formula, space group, system, functional, remark, result
Ag2InGaGeO6, No. 5, -, HSE06, doubtful: it includes the strain energy of another functional's geometry, mixing energy relative to Ag2In2GeO6 and Ag2Ga2GeO6 in the C2/m structure 14.59 meV per atom
Co2Ge (cobalt germanide), No. 129, "(001) surface, 17.5 Å thick", PBEsol, -, electronic DOS in a window of about ±0.2 eV centered on the Fermi energy 1.122 states/eV per atom; near-E_F spin polarization -68.54 %; maximum local spin moment 1.231 μB